Simulation summary

C16H6CoN10 (P21/c) | r²SCAN+rVV10 | hole DOS effective mass: 4.0 mₑ | effective valence band density of states (300 K): 2e+20 cm⁻³ | energy offset ΔE to the next same-spin valence band: 0.24 eV